DFT results

Q: What does r²SCAN+U give for an orthorhombic MnTiSb2O8(100) slab (space group Cmmm, No. 65) (top layer 2 O, then MnTiSb2O4)?
A: The perpendicular relaxation of the outermost oxygen atoms away from the slab's central plane is -0.17 angstrom.

Task: estimate the DFT (r2SCAN) result for a hexagonal Ce3BeCrS7(11-20) slab (space group P63, No. 173) (top layer Ce, then CeS2, 2 S, Ce and 2 S).
Answer: perpendicular relaxation of the outermost cerium atoms away from the slab's central plane -0.44 angstrom

Q: What does r²SCAN+rVV10 give for a monoclinic Zn2Sn2Sb3P(001) slab (space group C2, No. 5) (top layer half a layer of Sb, then Zn)?
A: The perpendicular relaxation of the outermost antimony atoms away from the slab's central plane is -0.14 angstrom.

Q: What does DFT (r2SCAN) give for a tetragonal CaTaRh2(100) slab (space group P4/mmm, No. 123) (top layer half a layer of Rh, then CaTa)?
A: The perpendicular relaxation of the outermost rhodium atoms away from the slab's central plane is -0.26 angstrom.

Q: What does r²SCAN+rVV10 give for the (110) surface of PBr7 (space group Pnma) (ending in Br over half a plane of Br, Br, P, half a plane of Br, 2 Br and Br)?
A: The perpendicular relaxation of the outermost bromine atoms away from the slab's central plane is 0.06 angstrom.

Task: estimate the r²SCAN+U result for an orthorhombic MnSn2NbO8(010) slab (space group Cmmm, No. 65) (top layer 2 O, then MnSn2NbO4).
Answer: perpendicular relaxation of the outermost oxygen atoms away from the slab's central plane 0.05 angstrom

Task: estimate the DFT (r2SCAN) result for a tetragonal CeIr2Si(001) slab (space group I41/amd, No. 141) (top layer Ir, then Ce).
Answer: perpendicular relaxation of the outermost iridium atoms away from the slab's central plane -0.14 angstrom

Q: What does r²SCAN+rVV10 give for an orthorhombic Sn(SCN)F(011) slab (space group Pnma, No. 62) (top layer S, then C)?
A: The perpendicular relaxation of the outermost sulfur atoms away from the slab's central plane is 0.00 angstrom.

Q: What does DFT (r2SCAN) give for a monoclinic Ca2MgMoO6(10-1) slab (space group P21/c, No. 14) (top layer O, then O and O)?
A: The perpendicular relaxation of the outermost oxygen atoms away from the slab's central plane is -0.20 angstrom.

Q: What does r²SCAN+rVV10 give for an orthorhombic TaTe3(010) slab (space group Cmcm, No. 63) (top layer Te, then 2 Te)?
A: The perpendicular relaxation of the outermost tellurium atoms away from the slab's central plane is -0.02 angstrom.

Q: What does DFT (r2SCAN) give for an orthorhombic Ag2AsOF5(110) slab (space group Imm2, No. 44) (top layer F, then Ag)?
A: The perpendicular relaxation of the outermost fluorine atoms away from the slab's central plane is -0.60 angstrom.

Task: estimate the DFT (r2SCAN) result for an orthorhombic Ta2Pt3S8(110) slab (space group Pbam, No. 55) (top layer Pt, then S, S and Ta).
Answer: perpendicular relaxation of the outermost platinum atoms away from the slab's central plane -0.10 angstrom